Si-terminated PtSi(011) (axes b < a < c) with 6.3 I per nm² preadsorbed plus adsorbed atomic H, 1.58 nm² cell by r2SCAN+rVV10//rev-vdW-DF2 (remark: the same calculation in rev-vdW-DF2 missed its lab check on clean surfaces; the surface itself rearranges) => E_form (ref. H2(g)) 0.01 eV, ΔE_ads relative to the clean surface (positive = weaker adsorption) 0.83 eV
BH2 adsorbed on the Pt(111) surface by optB88-vdW//rev-vdW-DF2 (remark: the same calculation in rev-vdW-DF2 missed its lab check; some starts fell apart, so it may be short-lived) => formation energy referenced to gas-phase BH3 and H2 -1.83 eV
interstitial O near the Al2SiO5/GaN(0001) interface, 1.3 Å into the GaN from interface 2, the N face, (000-1), of GaN against Al2SiO5, bonded to 4 Ga at charge +2, bonded to 3 Ga at charge -2, Fermi level at the VBM of GaN, against O2 molecules by HSE06 (remark: one site in one model; not checked against measurements) => defect formation energy E_f for q = +1 -0.43 eV, defect formation energy E_f for q = 0 0.76 eV
cyclo[CCHCHCHCH] on Ir(111) + 3.9 N/nm², 1.03 nm² cell by RPBE//rev-vdW-DF2 (remark: the same calculation in rev-vdW-DF2 missed its lab check on clean surfaces) => formation energy referenced to gas-phase CH4 and H2 6.96 eV, ΔE_ads relative to the clean surface (positive = weaker adsorption) 0.28 eV
CH3CH2O on Mo(110) with 3.6 preadsorbed PF3 per nm², 1.12 nm² cell by r2SCAN+rVV10//rev-vdW-DF2 (remark: the same calculation in rev-vdW-DF2 missed its lab check on clean surfaces) => formation energy relative to CH4(g), H2O(g) and H2(g) -0.23 eV, ΔE_ads relative to the clean surface (positive = weaker adsorption) -0.09 eV
interstitial H near the interface of Al2O3 on cation-terminated In0.5Ga0.5As(001), 0.4 Å into the amorphous Al2O3 from interface 1, the upper cation-terminated (001) face of In0.5Ga0.5As against Al2O3, bonded to 1 O at charge +1, bonded to 1 In at charge -1, Fermi level at the VBM of In0.5Ga0.5As, against H2 molecules by r2SCAN (remark: one site in one model; includes a wider rearrangement of the stack; not converged with the cell's size; not checked against measurements) => defect formation energy E_f for q = -1 1.24 eV
an O vacancy near the interface of amorphous ZrO2 on amorphous SiO2, 2.7 Å into the amorphous SiO2 from interface 2, at a site bonded to 2 Si, Fermi level at the VBM of amorphous ZrO2, against O2 molecules by HSE06 (remark: one site in one model; not converged with the cell's size; not checked against measurements) => defect formation energy E_f for q = +2 -0.23 eV, defect formation energy E_f for q = +1 3.34 eV
oxygen interstitial (O_i) in a-In-Ga-Zn-O with In:Ga:Zn = 2:1:2, at a site where it rests at charge 0 as a peroxide ion, with O bonded to Zn at 1.95 Å, In at 2.14 Å, and O bonded to In at 2.17 Å, In at 2.34 Å, Fermi level at the conduction band minimum, against ½O2 by HSE06 (remark: a learned potential made the glass; not checked against measurements, and a related check on crystals missed; one site in one model) => E^f (q = -2) -0.37 eV
Ru(EtCp) adsorbed on Al/Ru-terminated RuAl(110) by optB88-vdW//rev-vdW-DF2 (remark: the same calculation in rev-vdW-DF2 missed its lab check) => formation energy w.r.t. Ru(s) + CH4(g) + H2(g) 5.73 eV
N-on-O substitutional defect near the amorphous Al2O3/amorphous InGaZn4O7 heterointerface, 1.0 Å into the amorphous InGaZn4O7 from interface 1, at a site bonded to 1 Al + 2 Ga + 1 Zn, Fermi level at the VBM of amorphous InGaZn4O7, against N2 molecules and O2 molecules by r2SCAN (remark: one site in one model; includes a wider rearrangement of the stack; not checked against measurements) => defect formation energy E_f for q = +3 3.34 eV, defect formation energy E_f for q = +2 3.50 eV, defect formation energy E_f for q = +1 4.22 eV
Si-terminated tetragonal MoSi2(112) with 4.8 H per nm² preadsorbed plus a further adsorbed H atom, 1.65 nm² cell by r2SCAN+rVV10//rev-vdW-DF2 (remark: the same calculation in rev-vdW-DF2 missed its lab check on clean surfaces) => E_form (ref. H2(g)) -0.35 eV
Co(CO)2 on Al/Co-terminated CoAl(110) with 6.6 preadsorbed CO per nm², 0.91 nm² cell by optB88-vdW//rev-vdW-DF2 (remark: the same calculation in rev-vdW-DF2 missed its lab check on clean surfaces; the program warned about an electronic state; the layer rearranges into a higher form than its reference, and a lower one may exist) => formation energy relative to Co(s), CH4(g), H2O(g) and H2(g) 3.16 eV
interstitial O defect in the near-interface region of an Al2O3/4H-SiC(0001) stack, 0.4 Å into the amorphous Al2O3 from interface 2, the C face, (000-1), of 4H-SiC against Al2O3, bonded to 3 Si at charge +2, bonded to 2 Al + 1 C at charge -2, Fermi level at the VBM of 4H-SiC, against O2 molecules by HSE06 (remark: one site in one model; includes a wider rearrangement of the stack; the defect moves or rebonds away from this site; not checked against measurements) => defect formation energy E_f for q = -2 0.11 eV
SiH2OC(CH3)(CHC(CH3)(O)) adsorbed on Ru(10-11) by r2SCAN+rVV10//rev-vdW-DF2 (remark: the same calculation in rev-vdW-DF2 missed its lab check; some starts fell apart, so it may be short-lived) => E_f (vs. CH4(g), H2O(g), SiH4(g), H2(g)) 1.61 eV
O vacancy in the vicinity of the a-SiO2/a-Y2O3 interface, 2.7 Å into the amorphous Y2O3 from interface 1, at a site bonded to 4 Y, Fermi level at the VBM of amorphous Y2O3, against O2 molecules by HISS (remark: one site in one model; not checked against measurements) => defect formation energy E_f for q = 0 6.66 eV, defect formation energy E_f for q = -1 11.65 eV
interstitial H near the interface of Si4O5N2 on Si(001), 4.3 Å into the amorphous Si4O5N2 from interface 1, bonded to 1 N at charge +1, bonded to 1 Si at charge -1, Fermi level at the VBM of Si, against H2 molecules by r2SCAN (remark: one site in one model; its depth differs with its charge; not checked against measurements) => defect formation energy E_f for q = +1 0.97 eV
SiH3SiH2/NbSi2(10-12) (Si termination, CH3O precoverage 7.8 nm⁻²), 1.53 nm² cell by rev-vdW-DF2 (remark: this method missed its lab check on clean surfaces; the surface itself rearranges; an adsorbed state may be short-lived) => formation energy referenced to gas-phase SiH4 and H2 0.67 eV
O vacancy near the interface of HfO2/SiO2 on Si(001) (model 2), 0.6 Å into the amorphous SiO2 from interface 3, the second interface of SiO2 with HfO2, at a site bonded to 1 Hf + 1 Si, Fermi level at the VBM of Si, against O2 molecules by HSE06 (remark: one site in one model; a nearby site is lower; a lower state of another sort isn't counted; not checked against measurements) => defect formation energy E_f for q = +2 5.79 eV
interstitial H near the interface of Hf0.5Zr0.5O2/SiO2 on Si(001), 0.6 Å into the amorphous SiO2 from interface 2, the first interface of SiO2 with Hf0.5Zr0.5O2, bonded to 1 O at charge +1, bonded to 1 Hf at charge -1, Fermi level at the VBM of Si, against H2 molecules by HISS (remark: one site in one model; the H stays a proton, with its electrons on the stack's own atoms; not checked against measurements) => defect formation energy E_f for q = 0 1.03 eV
O vacancy near the amorphous SiO2/β-Ga2O3(-201) interface, 3.1 Å into the amorphous SiO2 from interface 2, at a site bonded to 2 Si, Fermi level at the VBM of β-Ga2O3, against O2 molecules by HISS (remark: one site in one model; not converged with the cell's size; not checked against measurements) => defect formation energy E_f for q = +1 3.47 eV
SiH3SiH2/CoSi2(111) (Si-terminated) with 2.7 Cp/nm² preadsorbed, 1.49 nm² cell by r2SCAN+rVV10//rev-vdW-DF2 (remark: the same calculation in rev-vdW-DF2 missed its lab check on clean surfaces; the layer rearranges into a higher form than its reference, and a lower one may exist; the search may have missed a lower arrangement of the layer) => formation energy referenced to gas-phase SiH4 and H2 -0.27 eV
SiCl adsorbate on RuSi(110) in the CsCl structure, terminated by both Ru and Si, carrying 6.2 preadsorbed P per nm², 0.97 nm² cell by rev-vdW-DF2 (remark: this method missed its lab check on clean surfaces) => formation energy relative to SiH4(g), HCl(g) and H2(g) -1.15 eV, ΔE_ads relative to the clean surface (positive = weaker adsorption) 0.41 eV
CH3CHCHC adsorbed on the Rh(100) surface by r2SCAN+rVV10//rev-vdW-DF2 (remark: the same calculation in rev-vdW-DF2 missed its lab check) => formation energy referenced to gas-phase CH4 and H2 2.92 eV
Al on Zr's site near the interface of amorphous ZrO2 on amorphous Al2O3, 2.7 Å into the amorphous ZrO2 from interface 1, at a site bonded to 8 O, Fermi level at the VBM of amorphous ZrO2, against fcc Al and hcp Zr by r2SCAN (remark: one site in one model; not converged with the cell's size; not checked against measurements) => defect formation energy E_f for q = -1 4.95 eV
interstitial O near the interface of amorphous HfO2 on amorphous Al2O3, 0.1 Å into the amorphous Al2O3 from interface 2, bonded to 1 Al + 2 Hf + 1 O at charge 0, bonded to 1 Al + 2 Hf at charge -2, Fermi level at the VBM of amorphous HfO2, against O2 molecules by HISS (remark: one site in one model; not checked against measurements) => defect formation energy E_f for q = -2 5.20 eV
atomic H adsorbed on Al-terminated Al3Ti(110) precovered with 8.6 I per nm², 1.4 nm² cell by RPBE//rev-vdW-DF2 (remark: the same calculation in rev-vdW-DF2 missed its lab check on clean surfaces; the surface itself rearranges; the layer rearranges into a lower form than its reference; an adsorbed state may be short-lived; the search may have missed a lower arrangement of the layer; may include a further rebuilding of the surface) => E_form (ref. H2(g)) -0.11 eV, ΔE_ads relative to the clean surface (positive = weaker adsorption) -0.12 eV
a Ga vacancy near the interface of pseudomorphic Al0.5Ga0.5N on GaN(0001), 4.1 Å into the Al0.5Ga0.5N from interface 1, the Ga face, (0001), of GaN against Al0.5Ga0.5N, at a site bonded to 4 N, Fermi level at the VBM of GaN, against α-Ga by HSE06 (remark: one site in one model; a broken-symmetry spin state; a hybrid's energy for a metal is a doubtful reference; not checked against measurements) => defect formation energy E_f for q = +1 7.16 eV
Cl-for-O substitution in amorphous Ga-Zn oxide with 1 Ga to every 5 Zn, at an O site originally bonded to Zn at 1.82 Å, Zn at 2.05 Å, Zn at 2.12 Å, Zn at 2.18 Å, Fermi level at the conduction band minimum, against ½Cl2 and ½O2 by r2SCAN (remark: a learned potential made the glass; not checked against measurements; one site in one model; includes a lasting rearrangement of the glass) => E^f (q = +1) 0.01 eV